Simulation summary

Formula; Symmetry; Case; Functional; Remark; Defect formation enthalpy ΔH_f [eV]
SnPtS2Se2; P3m1; neutral Sn-on-Pt antisite, 24-atom cell, from the pure elements; MACE-MPA-0 (machine-learned potential); doubtful: it includes the strain energy of another functional's geometry; 0.33
β-trisilicon tetranitride; -; neutral vacant Si site, Si-rich environment, 28 atoms per supercell; PBEsol; -; 11.91
MgPb3I8; #10; neutral vacant Pb site (site 2 of 2), 24-site supercell, all Δμ = 0 relative to the elemental phases; SevenNet-l3i5 (machine-learned potential); doubtful: it includes the strain energy of another functional's geometry; 1.93
Pt3Zn3Al2; #6; neutral vacant Pt site (site 2 of 3), 32-site supercell, all Δμ = 0 relative to the elemental phases; PBEsol; -; 1.70
Sc3InAl2Sb6; #99; neutral antisite Al on the In sublattice, 48-site supercell, all Δμ = 0 relative to the elemental phases; PBEsol; doubtful: it includes the strain energy of another functional's geometry; 0.01
Ge5SiN8; #166; neutral vacant N site (next to 4 Ge), 28-site supercell, all Δμ = 0 relative to the elemental phases; PET-MAD-S 1.6 (machine-learned potential); -; 2.59
HfZr3O8; #25; neutral vacant O site (site 4 of 6), 24-site supercell, all Δμ = 0 relative to the elemental phases; revPBE; doubtful: it includes the strain energy of another functional's geometry; 5.55
Pt; Fm-3m; neutral H interstitial, 27-atom cell, from the pure elements; SevenNet-0 (machine-learned potential); -; 0.60
Al4P2AsSb; #1; neutral vacant P site (site 2 of 2), 32-site supercell, all Δμ = 0 relative to the elemental phases; PBE; -; 3.89
Ge7C; #215; neutral vacant Ge site (next to 4 Ge), C-rich environment, 32 atoms per supercell; PET-OMat-S (machine-learned potential); -; 1.45
HfZr2N3; P-3m1; neutral N vacancy (next to 6 Zr), 24-atom cell, from the pure elements; PBEsol; doubtful; 3.44
Ti2HfMoC4; P2/m; neutral C vacancy (next to 1 Hf, 2 Mo and 3 Ti), 32-atom cell, from the pure elements; r2SCAN; doubtful: it includes the strain energy of another functional's geometry; -0.07
TaW2Mo2N5; #156; neutral vacant Mo site (site 1 of 2), 40-site supercell, all Δμ = 0 relative to the elemental phases; PBE; doubtful; -0.84
Ba2ZrSnO6; #123; neutral vacant Zr site, 40-site supercell, all Δμ = 0 relative to the elemental phases; WC; doubtful: it includes the strain energy of another functional's geometry; 16.32
Ta4C3; #160; neutral vacant Ta site (site 4 of 4), C-rich environment, 28 atoms per supercell; PBE+rVV10L; doubtful: it includes the strain energy of another functional's geometry; 4.17
pyrite-type platinum diantimonide; -; neutral vacant Sb site, Sb-rich environment, 24 atoms per supercell; PBE; -; 2.38
Pb4SnSe5; #12; neutral antisite Sn on the Pb sublattice (site 1 of 2), 30-site supercell, all Δμ = 0 relative to the elemental phases; SevenNet-0 (machine-learned potential); -; 0.28
HfTiCO; #160; neutral vacant Hf site, 28-site supercell, all Δμ = 0 relative to the elemental phases; r2SCAN; -; 2.34
Hf2ZrTi2N5; C2/m; neutral N vacancy (next to 3 Hf, 2 Ti and 1 Zr), 30-atom cell, from the pure elements; PBEsol; -; 3.30
tetragonal WSi2; I4/mmm; neutral W vacancy, 27-atom cell, Si-rich; PBE; doubtful: it includes the strain energy of another functional's geometry; 2.21
B20 PtAl; #198; neutral interstitial B, Al-rich environment, 32 atoms per supercell; PBEsol; -; 2.67
FePtNi6; #225; neutral antisite Ni on the Pt sublattice, 32-site supercell, all Δμ = 0 relative to the elemental phases; SevenNet-0 (machine-learned potential); -; 0.33
WMoGe2Si2; #99; neutral vacant W site, 24-site supercell, all Δμ = 0 relative to the elemental phases; PET-MAD-S 1.6 (machine-learned potential); -; 2.75
AlBAs2; #160; neutral vacant As site (next to 1 B), 28-site supercell, all Δμ = 0 relative to the elemental phases; LDA; -; 1.44
InGaSb2; #156; neutral interstitial Ga, 36-site supercell, all Δμ = 0 relative to the elemental phases; LDA; doubtful: it includes the strain energy of another functional's geometry; 0.80
Ti2SnN3Br; #123; neutral vacant N site (5-fold site), 28-site supercell, all Δμ = 0 relative to the elemental phases; PBE; doubtful: it includes the strain energy of another functional's geometry; 1.40
anatase hafnium dioxide; -; neutral vacant O site, O-rich environment, 30 atoms per supercell; r2SCAN; -; 7.16
CaF2-type cobalt disilicide; -; neutral interstitial B, 48-site supercell, all Δμ = 0 relative to the elemental phases; r2SCAN; -; 1.54
delta′-dititanium nitride; -; neutral vacant N site, N-rich environment, 30 atoms per supercell; SevenNet-l3i5 (machine-learned potential); -; 4.92
SrAl2Si2; #164; neutral interstitial N, 45-site supercell, all Δμ = 0 relative to the elemental phases; r2SCAN; doubtful: it includes the strain energy of another functional's geometry; -0.31
ScAl3C3; #194; neutral vacant Al site (3-fold site), 42-site supercell, all Δμ = 0 relative to the elemental phases; r2SCAN; doubtful: it includes the strain energy of another functional's geometry; 5.90
CsKTeCl6; #216; neutral vacant Cs site, 36-site supercell, all Δμ = 0 relative to the elemental phases; LDA; doubtful: it includes the strain energy of another functional's geometry; 5.43